Calculated properties

| Crystal | Space group | Case | Theory | Remark | Result |
|---|---|---|---|---|---|
| BeO | No. 186 | WZ, [2-1-10] tension, other σij = 0 | r2SCAN | - | σ_true at 15% tensile strain 38.7 GPa; σ_true at 17.5% tensile strain 41.6 GPa; σ_true at 20% tensile strain 43.7 GPa |
| one Cs atom on substrate-free monolayer 1H-MoSe2 with a Mo-centred vacancy complex that includes all six Se neighbours, three from each face | - | - | r2SCAN+rVV10 | not checked against measurements; the empty opening is metastable; leaving the opening costs more | penetration barrier through the sheet from the landing site 1.30 eV |
| an O vacancy with added H near the interface of amorphous ZrO2 on amorphous Al2O3 | - | 0.1 Å into the amorphous Al2O3 from interface 1 | HSE06 | one site in one model; the passivant doesn't stay bonded at the defect; this method missed its lab check | isotropic 91Zr hyperfine splitting constant of the atom bearing the most spin density, in the +2 charge state 14.6 MHz |
| dissociation of adsorbed AlH2(CH2CHCH2) into AlH(CH2CHCH2)* and H* on Al-terminated Ni2Al3(10-11) | - | - | rev-vdW-DF2 | the barrier may be too low, as DFT didn't follow the whole path | length of the breaking Al-H bond in the transition state 3.27 Å; magnitude of the imaginary frequency at the transition state in the rigid-slab approximation 258 cm^-1; ZPE(TS) − ZPE(reactant state) -0.11 eV |
| (0001) face of β-Si3N4 bearing 6.0 NH2 and 6.0 NH per 100 Å² | - | reaction N-Ti(NH2)2(NMe2)* + NH3 → N-Ti(NH2)3* + HNMe2 (co-reactant's ligand exchange; following N-H* + Ti(NMe2)4 → N-Ti(NMe2)3* + HNMe2 and then N-Ti(NMe2)3* + NH3 → N-Ti(NH2)(NMe2)2* + HNMe2 and then N-Ti(NH2)(NMe2)2* + NH3 → N-Ti(NH2)2(NMe2)* + HNMe2; the grafted Ti is bonded to one NH of the surface), 1.50 nm² supercell | rev-vdW-DF2//r2SCAN+rVV10 | r2SCAN+rVV10 missed its lab check on barriers | transition-state energy above the adsorbed reactants 0.97 eV; transition state energy ETS referenced to the non-interacting reactants 0.54 eV; reverse activation energy relative to the adsorbed products 0.32 eV; overall energy barrier including desorption (largest rise from any state to a subsequent one) 0.97 eV |
| gaseous SiCl2(NHtBu) | - | name: (tert-butylamido)dichlorosilicon | G0W0@ωB97X-D3(BJ)//ωB97X-D3(BJ) | not checked against measurements | binding energy of the occupied level numbered 7 from the HOMO, degenerate sets counted once 12.4 eV; binding energy of the occupied level numbered 8 from the HOMO, degenerate sets counted once 12.5 eV; binding energy of the occupied level numbered 9 from the HOMO, degenerate sets counted once 12.7 eV; binding energy of the occupied level numbered 10 from the HOMO, degenerate sets counted once 13.0 eV; binding energy of the occupied level numbered 11 from the HOMO, degenerate sets counted once 13.4 eV; binding energy of the occupied level numbered 12 from the HOMO, degenerate sets counted once 13.9 eV |
| hydrogen-covered AlN(0001) | - | reaction Ga(C2H5)3(g) + H* → Ga(C2H5)2* + C2H6(g) (exchange with a surface group; the molecule's C atom bonds to the surface group's H atom, and the rest of the molecule stays on the surface) at a surface Al atom, 75% H coverage of the top-layer atoms, lateral cell area 1.00 nm² | transition-state theory on rev-vdW-DF2//r2SCAN+rVV10 | not checked against measurements; a higher saddle may lie on the way; a lower path may exist; the saddle covers only a later part of the step | log10 of the rate coefficient in s⁻¹ for the barrier crossing out of an intermediate at 1100 °C 6.5; log10 of the rate coefficient in s⁻¹ for the barrier crossing out of an intermediate at 1350 °C 7.6; log10 of the rate coefficient in s⁻¹ for the barrier crossing out of an intermediate at 1600 °C 8.5 |
| ZrO2:(Sc,W) in the polar Pca2₁ phase, on 6.25% and 3.12% of cation sites respectively | - | unstressed, disorder represented by a single Zr29Sc2WO64 quasirandom cell | r2SCAN+rVV10 | not checked against measurements | computed band gap Eg (counting any defect levels) 2.97 eV |
| hydroxylated (001) face of monoclinic-phase ZrO2 with bridge-bonded OH at an areal density of 7.5 nm⁻² | - | band of the Mo-O stretch of O bonded to Mo and Zr (one mode per cell) at the reacting site after the step O-H* + MoO2Cl2 → O-MoO2Cl* + HCl, cell area 1.1 nm² | r2SCAN+rVV10 | such values missed their lab check in r2SCAN+rVV10; the product may have lower forms | band position (harmonic approximation) 879 cm^-1; harmonic freq. (deuterated, H → D) 879 cm^-1 |
| Ta | P42/mnm | Li on Ta's site, the lowest of the inequivalent sites | r2SCAN | not checked against measurements | heat of solution of Li from bulk lithium 1.64 eV |
| amorphous gallium zinc oxide with an atomic Ga:Zn ratio of 1:5 | - | random atom, pristine | r2SCAN ΔSCF | not checked against measurements; a learned potential made the glass | O 1s core-level shift (CLS) from the mean O 1s BE of the defect-free film, maximum across 56 sites 0.91 eV; intersite spread in the chemical shift of the O 1s photoelectron binding energy (1σ, 56 sites) 0.31 eV; O 1s core-level binding energy shift relative to the O average in the defect-free film, averaged over the 3 sites bonded to 2 Ga and 1 Zn 0.42 eV; O 1s core-level binding energy shift relative to the O average in the defect-free film, averaged over the 6 sites bonded to 1 Ga and 2 Zn -0.10 eV; O 1s core-level binding energy shift relative to the O average in the defect-free film, averaged over the 22 sites bonded to 1 Ga and 3 Zn 0.23 eV; site-averaged O 1s CLS in 4-fold zinc coordination (24 sites, site BE minus mean O BE in the defect-free film) -0.01 eV |
| bulk MgO | Fm-3m | etch reaction MgO(s) + 2 HCl(g) + 2 CH3CN(g) → MgCl2(CH3CN)2(g) + H2O(g) | r2SCAN+rVV10 | - | net reaction energy per atom removed -0.47 eV |
| single Mn atom adsorbed on the Al(111) surface at a biaxial tensile strain of 1.5% | - | - | r2SCAN+rVV10 | this method missed its lab check on metal adatoms | adatom binding energy relative to the free atom (negative = bound) -2.168 eV |
| a-InGaZnO4 surface at a coverage of 6.9 OH/nm² | - | band of the Zn-O stretch of O bonded to two Ga and two Zn (mixed with the Zn-C stretch of CH2 bonded to C and Zn; one mode per cell) at the reacting site after the step O-H* + ZnEt2 → O-ZnEt* + C2H6, cell area 1.2 nm² | r2SCAN+rVV10 | one small patch, and a learned potential made the glass; the product may have lower forms | bond length averaged over the stretching bonds 1.918 Å |
| the reaction CHCHCHCHCHO* + O* → CHCHCHCHCO* + OH* on Pt(111) | - | - | harmonic transition-state theory on RPBE//rev-vdW-DF2 | - | log10 of the forward rate constant in site⁻¹ s⁻¹ at 200 °C and unit coverages 1.3; log10 of the forward rate constant in site⁻¹ s⁻¹ at 300 °C and unit coverages 3.3; log10 of the forward rate constant in site⁻¹ s⁻¹ at 400 °C and unit coverages 4.8; lg(k_rev/s⁻¹) at 300 °C, site-normalised, unit coverages -0.7 |
| GaSb | F-43m | B on Ga's site at the Ga core of the 90° Shockley partial, Burgers vector 1/6⟨112⟩, line along ⟨110⟩, glide plane (111), core structure: glide set, with the double-period reconstruction, one defect per 17.3 Å of line | HSE06 on r2SCAN geometries | not checked against measurements; an electronic state is unsure | thermodynamically stable defect charge state at the core, midgap Fermi level 0.00 e; lowest-formation-energy charge state in the bulk crystal, EF at midgap 0.00 e |
| amorphous phase of In-Ga-Zn-O with 2:1:2 cation stoichiometry | - | O atom (bonded to 3 In; 2.92 Å from the defect) at an O vacancy holding one H (charge -1; as H on metal; the missing O was bonded to 3 In and 1 Ga; nearest metals Ga at 1.8 Å, In at 2.2 Å, In at 2.4 Å, In at 2.5 Å and Ga at 3.4 Å) | r2SCAN | not checked against measurements; a learned potential made the glass; it may ionize in a larger cell; metals trap two of the electrons, and in HSE06 such forms are almost never as stable as charge +1; without the cell's charged background, about 0.2 eV higher per unit of positive charge; with the core hole its sign may differ | initial-state O 1s core-level binding energy shift relative to the O average in the defect-free film -0.11 eV; initial-state O 1s core-level shift (CLS) from the same atom's binding energy in the pristine structure 0.05 eV |
| silanol-terminated SiO2 (α-cristobalite, (101) face) with 4.9 single ≡Si–OH sites per nm² | - | Fe atom (in FeHO; bonded to O, and to 2 O of the surface) of the adsorbed product of the step O-Fe(C5H5)* + H2O → O-Fe(OH)* + CpH (earlier: FeCp2 binds at O-H and loses Cp as CpH), surface concentration Γ = 0.61 nm⁻² | PBEsol ΔSCF on r2SCAN+rVV10 geometries | not checked against measurements; the product may have lower forms; less sure, as electrons probably drifted into a level that the hole pulls down; about the mean of a spin-split line; functionals disagree widely; less sure for a transition metal in a compound | core-level Fe 2p3/2 binding-energy shift (relative to Fe bonded to 10 C in gaseous FeCp2) 1.97 eV |
| gaseous borazine | - | - | binary-encounter-Bethe (BEB) theory on G0W0 levels//ωB97X-D3(BJ) | not checked against measurements | electron-impact TICS at 12 eV 0.315 Å²; electron-impact TICS at 15 eV 1.61 Å²; electron-impact TICS at 20 eV 4.51 Å²; electron-impact TICS at 30 eV 8.81 Å²; electron-impact TICS at 50 eV 12.4 Å²; electron-impact TICS at 70 eV 13.2 Å² |
| gas-phase dissociative ionization e⁻ + BMe2(Me-amd) → BMe2 + Me-amd⁺ (rearranged) + 2 e⁻ | - | Me-amd: N,N'-dimethylacetamidinato | PBE0-D3(BJ)//ωB97X-D3(BJ) | not checked against measurements | reaction threshold energy from thermochemistry at 0 K 13.22 eV |
| amorphous gallium zinc oxide with an atomic Ga:Zn ratio of 1:2 | - | Zn atom (neighbours O at 1.86, 1.90, 2.02 and 2.13 Å; nearest metal Zn at 2.91 Å), pristine structure from quench run 3 | HSE06 ΔSCF on r2SCAN geometries | not checked against measurements; a learned potential made the glass | core-electron binding energy shift ΔCEBE of Zn 2p from the Zn mean in the defect-free film -0.60 eV |
| non-polar orthorhombic (Pbcn) Hf0.5Zr0.5O2 with Al on 6.25% of the cation sites and F on 3.12% of the anion sites | - | stress-free, one quasi-random Hf15Zr15Al2O62F2 cell | r2SCAN+rVV10 | - | mean net Bader charge of Al 2.61 e; mean net Bader charge of Hf 2.73 e; mean net Bader charge of Zr 2.70 e; mean net Bader charge of O -1.37 e; mean net Bader charge of F -0.86 e |
| GaN (P63mc) with Sb on 1.39% of the N sites (6.1×10²⁰ cm⁻³) | - | periodic array of neutral dopants, at the undoped r2SCAN lattice, no spin-orbit coupling | TASK on r2SCAN geometries | not checked against measurements | computed centroid of the Sb p-derived gap state above the VBM 0.77 eV; computed Sb p gap-state band bottom, measured from the valence-band maximum 0.67 eV; computed upper edge of the Sb-p gap band vs. VBM 0.88 eV; electron filling of the antimony p level in the bandgap 100 %; percentage of the Sb p defect level within the gap projected onto Sb 37 % |
| a bilayer of HfSSe (Se-Hf-S from the bottom) on HfSe2 in AbC CbA stacking | - | sites lettered from the bottom, anions in capitals, strained to a common lattice | LDA | not checked against measurements; rough, as the gap is nearly or fully closed | E − E(AbC AcB) 62.55 meV per unit cell; van der Waals gap (distance between facing atomic planes) 3.517 Å; electrostatic potential step Δφ across the slab (vacuum above minus below) 77.6 mV |